crystal; symmetry; case; theory; calculated smallest direct gap [eV]
Ag2InScO4; P-3m1; +2% (0001) biaxial strain; GW (G0W0@PBE); 2.689